DFT results

| Crystal | Method | Valence band offset (Sb₂S₃ relative to ZrGeTe₄) [eV] | Conduction band offset (Sb₂S₃ relative to ZrGeTe₄) [eV] |
|---|---|---|---|
| Sb₂S₃ (100)/ZrGeTe₄ (010) | r2SCAN+rVV10 with HSE06 band edges | -0.869 | 0.278 |